| Crystal | Space group | System | Method | Remark | ¹⁷⁷Hf isotropic hyperfine parameter a_iso [MHz] | b(¹⁷⁷Hf) in A∥ = a + 2b [MHz] |
|---|---|---|---|---|---|---|
| monoclinic hafnium dioxide | P21/c | Ti_{Hf}-V_{O} complex, charge -2, spin 1, on the O site with 4 Hf at a mean 2.20 Å, about C1 symmetry, nucleus: Hf with 7 O at 2.07 to 2.26 Å, 3.39 Å from the atom with the most spin | PBEsol on HSE06 geometries | hardly checked against measurements for such a metal; the isotropic part lacks core polarization | 6.46 | -0.23 |